First-principles data

AlBN2 (space group No. 31), +1% (100) biaxial strain | HSE06 | calculated band gap: 5.53 eV